a-InGaZnO<sub>4</sub> cooled at a rate of 3 × 10¹² K/s, O atom (bonded to 1 In, 1 Ga and 1 Zn; 3.39 Å from the defect) at interstitial H (charge +1; as a hydroxyl; nearest metals Zn at 2.3 Å, In at 2.7 Å, In at 2.7 Å, In at 2.8 Å and Zn at 3.0 Å) | r²SCAN (remark: not checked against measurements; a learned potential made the glass; without the cell's charged background, about 0.2 eV higher per unit of positive charge; with the core hole its sign may differ) | initial-state O 1s core-level binding energy shift relative to the O average in the defect-free film: 0.28 eV | ΔE<sub>B</sub>(O 1s, initial state) with respect to the same site in the defect-free cell: 0.01 eV